Computed values

HSE06@PBE gives anatase hafnium oxide a calculated band gap Eg of 6.29 eV. When HfO2 (phase not stated) is measured, the band gap is 5.8 eV (approximate).